Computed values

DFT (LDA) run on Sc1 Zn6 Zr2 (space group P6/mmm), (10-10)-oriented surface, 6.4 Å film (remark: doubtful: it includes the strain energy of another functional's geometry) finished: E_surf = 1.94 J/m²
DFT-r2SCAN run on MgAg2SiS4 (space group I-42m), (100) surface, 11.0 Å film finished: E_surf = 0.75 J/m²
MEAM (force field) run on Co (cobalt) (space group P6/mmm), (0001)-oriented surface, 8.8 Å film finished: E_surf = 2.05 J/m² [experiment: Co (phase not stated): mean surface energy 2.282 J/m² (high temperature, printed temperature unit doubtful)]
BEEF-vdW run on Ca2Ni3O8 (space group C2/m), (110) surface, 10.0 Å film (remark: doubtful: it includes the strain energy of another functional's geometry) finished: E_surf = 1.03 J/m²
PET-OMat-S (machine-learned potential) run on Ru2Ni2Cu (space group I4/mmm), (110) surface, 3.7 Å film finished: E_surf = 2.34 J/m²
DFT-HSE06 run on SrHOBr (space group P63mc), (11-20) surface, 10.4 Å film finished: E_surf = 0.37 J/m²
DFT (LDA) run on bcc vanadium, (111)-oriented surface, 3.4 Å film (remark: doubtful: it includes the strain energy of another functional's geometry) finished: E_surf = 2.92 J/m² [experiment: V (bcc, Im-3m): mean surface energy 2.5 J/m²]
rigid-ion Morse (force field) run on Mg2SiO4 (magnesium orthosilicate) (space group Fddd), (001)-oriented surface, 10.8 Å film finished: E_surf = 1.40 J/m²
DFT-r2SCAN run on Fe1 Pt2 (space group P-62m), (10-10)-oriented surface, 6.4 Å film finished: E_surf = 1.87 J/m²
HSE12 run on Zr4PtSi (space group P4/mcc), (101) surface, 4.2 Å film (remark: doubtful: it includes the strain energy of another functional's geometry) finished: E_surf = 1.94 J/m²
DFT-HSE06 run on Ge1 Hf4 N2 P1 (space group P-6m2), (11-20)-oriented surface, 4.9 Å film (remark: doubtful: it includes the strain energy of another functional's geometry) finished: E_surf = 1.83 J/m²
DFT-r2SCAN run on CoTi2Ge2 (space group P4/mbm), (100) surface, 6.1 Å film finished: E_surf = 1.75 J/m²